1. amorphous phase of InGaZnO4 (270 K/ps quench), O atom (bonded to 2 In and 2 Zn; to 3 In and 1 Zn without the defect; 3.96 Å from the defect) at an O vacancy holding two H (charge 0; as two H on metals; the missing O was bonded to 2 In and 1 Ga; nearest metals Ga at 1.8 Å, In at 2.3 Å, Zn at 2.8 Å, In at 2.9 Å and Zn at 3.5 Å): DFT (r2SCAN) (remark: not checked against measurements; a learned potential made the glass; includes a lasting rearrangement of the glass; with the core hole its sign may differ) ΔE_B(O 1s, initial state) with respect to the pristine-film O average -0.22 eV, O 1s binding energy shift in the initial-state approximation, relative to the same atom without the defect -0.11 eV